Simulation summary

a-InGaZnO4 (cooling rate 3 K/ps), In atom (bonded to 4 O; 2.58 Å from the defect) at interstitial H (charge -1; as a hydroxyl; nearest metals Ga at 2.5 Å, Zn at 2.5 Å, In at 2.6 Å, In at 2.6 Å and Zn at 3.3 Å)
functional: HSE06 on r2SCAN geometries
remark: such values missed their lab check, which had only other elements; a learned potential made the glass; it may ionize in a larger cell; metals trap two of the electrons, and in HSE06 such forms are almost never as stable as charge +1
indium-115 quadrupolar coupling C_Q: -173 MHz